{"formula": "m-VLaO4", "xc": "r²SCAN", "electronic permittivity by r2SCAN": 4.20}